First-principles data

formula  space group  system  theory  remark  result
rutile TiO2 with 2 Al for Ti and 1 O vacancy in 8 formula units  -  lowest arrangement found, (001) film at -2% biaxial strain, space group Cm, the ideal rutile cell's axes a ≤ b, single domain at 0 K and fixed strain  PBEsol  the same calculation in r2SCAN+rVV10 missed its lab check; undoped rutile TiO2 comes out much too soft  out-of-plane dielectric constant between fields of ±1 MV/cm 70.7; change in out-of-plane polarization from 0 to 1 MV/cm, for the stiffer sign of the field 5.79 μC/cm²; stored energy density at an out-of-plane field of 1 MV/cm in the stiffer direction 2.79 J/cm³
RuCl4 adsorbed on the Ru (0001) facet  -  -  RPBE//rev-vdW-DF2  the same calculation in rev-vdW-DF2 missed its lab check  chemisorption or physisorption energy (negative if bound) -3.91 eV; formation energy, ΔE_form, using solid Ru, HCl gas and H2 gas as references -2.18 eV
gas-phase dissociative electron attachment e⁻ + LaMe → La + CH3⁻  -  -  PBE0-D3(BJ)//ωB97X-D3(BJ)  not checked against measurements; an atom's spin-orbit lowering may be too small  thermodynamic energy threshold E_thr at 0 K 2.70 eV
CH2NH adsorbed on Co/Si-terminated CoSi2(110)  -  -  detailed balance with unit sticking on RPBE//rev-vdW-DF2  the same calculation in rev-vdW-DF2 missed its lab check on binding energies  log₁₀ of the desorption rate coefficient in s⁻¹ at 200 °C 4.0; log₁₀ of the desorption rate coefficient in s⁻¹ at 300 °C 6.3; log₁₀ of the desorption rate coefficient in s⁻¹ at 400 °C 7.9
shorted SrRuO3(001)/KNbO3(001)/SrRuO3(001) MFM stack (tetragonal P4mm ferroelectric, SrO electrode termination)  -  17 cation planes thick, ending in NbO2, cubic perovskite SrRuO3 strained to fit the film, abrupt single-domain model, planes counted from the interface that the polarization points away from  r2SCAN+rVV10  not checked against measurements  cation ⟨q_Bader⟩ in cation layer 13 2.85 e; cation ⟨q_Bader⟩ in cation layer 14 0.83 e; cation ⟨q_Bader⟩ in cation layer 15 2.84 e; cation ⟨q_Bader⟩ in cation layer 16 0.83 e; cation ⟨q_Bader⟩ in cation layer 17 2.80 e
GaN with 16.7% cation-site Gd doping in the layered-hexagonal (h-BN-type) phase, layers held planar  -  film constrained in plane to the (0001) net of the wurtzite phase, equibiaxial strain +3%, alloy modeled by one Ga40Gd8N48 SQS  LDA  not checked against measurements  lattice constant a 3.360 Å; c 4.816 Å
wurtzite Al0.67Sc0.33N with 8.33% of the anions replaced by P  -  stress-free, single Al32Sc16P4N44 special quasirandom structure, lowest-barrier path found without constraints for polarization reversal in 48 formula units  r2SCAN+rVV10  -  V/N_cation at the transition state 24.54 Å³; transition-state c/a ratio 1.537; calculated band gap (at the transition state) 2.09 eV
aqueous-phase [AlCl2(H2O)4]+  -  singlet with an octahedral ligand arrangement  ωB97M-V/SMD//B3LYP-D4 with no outer waters  a structure keeps a stray imaginary mode  Wiberg bond index (WBI) between Al and Cl 0.66; Wiberg bond index (WBI) of the Al–water bond 0.34
wurtzite GaN  P63mc  As on Ga's site, in its lowest form at each charge  HSE06  not checked against measurements  formation energy relative to the unstrained crystal at -1.5% hydrostatic volume strain, defect charge 0 108 meV; formation energy relative to the unstrained crystal at +1.5% hydrostatic volume strain, defect charge 0 -108 meV; change in defect formation energy at -2% biaxial strain in the (001) plane for charge state 0 -32 meV; change in defect formation energy at +2% biaxial strain in the (001) plane for charge state 0 4 meV; change in defect formation energy at -1% strain under uniaxial stress along [100], charge state 0 -5 meV; change in defect formation energy at +1% strain under uniaxial stress along [100], charge state 0 1 meV
H/Si(001)-(2×1)  -  reaction Si2H6(g) + H* → Si2H5* + H2(g) (exchange with a surface group; the molecule's Si atom gives one of its own H atoms to the leaving group, and takes the surface's) at a surface Si atom, in-plane supercell area 2.36 nm²  transition-state theory on ωB97M-V//r2SCAN+rVV10  not checked against measurements  log10 of the rate in s⁻¹ per unoccupied site for gas-phase reactant at 1 Torr crossing the barrier at 400 °C -10.3; log10 of the rate in s⁻¹ per unoccupied site for gas-phase reactant at 1 Torr crossing the barrier at 600 °C -7.1; log10 of the rate in s⁻¹ per unoccupied site for gas-phase reactant at 1 Torr crossing the barrier at 800 °C -5.0; log10 of the rate in s⁻¹ per unoccupied site for gas-phase reactant at 1 Torr crossing the barrier at 1000 °C -3.5; log10[k(400 °C)/s⁻¹], starting from the adsorbed state -3.0; log10[k(600 °C)/s⁻¹], starting from the adsorbed state 0.9
neutral Be atom interacting with a neutral Ti atom in vacuum  -  lowest-energy state found, ratio of the interatomic potential to the unscreened nuclear repulsion  scalar-relativistic r2SCAN  not checked against measurements; r2SCAN's free Ti atom has a configuration that isn't the lowest in CCSD(T)  Coulomb screening factor for atoms 2 Å apart -0.000543; Coulomb screening factor for atoms 2.2 Å apart -0.00147
monoclinic arsenic telluride  -  Mg in an interstitial position (Mg_i), μi = μi(pure element) for every species  r2SCAN+rVV10 with HSE06 band edges  a lower state may be missing; not checked against measurements  defect formation energy at mid-gap -0.98 eV; stable charge state q at midgap EF 2 e
breakdown of CH2OH already adsorbed on rhodium (211) into CH2* and OH*  -  -  RPBE//rev-vdW-DF2  -  Ea from the adsorbed reactant 0.74 eV
Cu2O(100) model of the Cu native oxide, with 5.6 bridging OH sites per nm²  -  reaction Mo(cht)(CO)3 → Mo(cht)(CO)2* + CO (Mo(cht)(CO)3 = tricarbonyl(cycloheptatriene)molybdenum), in-plane cell area 1.43 nm²  HSE06-D3(BJ)//r2SCAN+rVV10  r2SCAN+rVV10 missed its lab check on barriers  reaction barrier from the adsorbed state 1.59 eV; apparent barrier (transition state vs. separated reactants) 0.52 eV
the aqueous cleavage of the Si-N bond of Si(NHSiH3)(NH2)2-NH2 (a cluster model of silicon nitride) by HF  -  3 further explicit waters, etchant at 1 mol/L, associative path  PBE0-D3(BJ)/SMD//B3LYP-D4  this method missed its lab check; the change with temperature is unreliable; ωB97M-V's Si-N barriers are far below those from measured etch rates  base-10 logarithm of the per-bond Eyring rate in s⁻¹ at 80 °C and an etchant concentration of 1 mol L⁻¹ 9.4
amorphous phase of In-Ga-Zn-O with 5:1:6 cation stoichiometry  -  O atom (of a hydroxyl; neighbours Zn at 1.94 Å (which has 4 O), Zn at 2.22 Å (5 O), In at 2.26 Å (6 O); H at 0.991 Å; 0.99 Å from the defect) at interstitial H (charge +1; as a hydroxyl; nearest metals Zn at 2.2 Å, Zn at 2.3 Å, Zn at 2.4 Å, In at 2.8 Å and In at 2.9 Å)  LAK on r2SCAN geometries  such values missed their lab check; a learned potential made the glass; the sign means little, as η is near 1  ¹⁷O quadrupolar coupling constant C_Q -4.59 MHz; ηQ 0.90